First-principles data

[r²SCAN+rVV10] one Br atom on free-standing monolayer 1H-MoS2 with one S vacancy in the upper face (remark: r2SCAN+rVV10 missed the one such barrier measured; bonds of the sheet break open): energy relative to the free atom (at the transition state for passing through) = 5.49 eV, energy relative to ½ Br2 (at the transition state for passing through) = 6.64 eV, energy relative to an adatom on the pristine sheet (at the transition state for passing through) = 6.20 eV
[PW6B95-D3(BJ)//ωB97X-D3(BJ)] the gas-phase reaction RuCp2 + Si(NH2)(OSiH3)3 → Ru(NH2)Cp + Si(OSiH3)3(cyclo[CHCHCHCHCH]), second reactant: a molecular model of an amino group on oxide; surface modeled: silicon oxynitride (remark: not checked against measurements; another of the model's groups binds in the highest saddle, which may lie too low): transition-state enthalpy at 298 K (relative to the separated reactants, singlet path, step 2 of 2) = 252.1 kJ/mol